- α-chromium: DFT (PBE) bulk modulus 259 GPa; vs observed: bulk modulus 160 GPa (298 K)
- TiHf<sub>2</sub>N<sub>3</sub> [I4/mmm]: PET-OMAD-S (machine-learned potential) bulk modulus 263 GPa